According to r²SCAN, rhombohedral MgGeN2 (R3m) (under uniaxial strain of +0.5% in the [0001] direction) has a mean transverse strain of -0.078 %.

At the GGA-PBEsol level, trigonal YScCS (P-3m1) shows an elastic constant C33 of 256.1 GPa, an elastic constant C44 of 86.06 GPa, a Poisson's ratio (Hill average) of 0.219, a longitudinal speed of sound in a polycrystal of 7.267 km/s, a transverse speed of sound in a polycrystal of 4.358 km/s and an elastic Debye temperature of 561.5 K.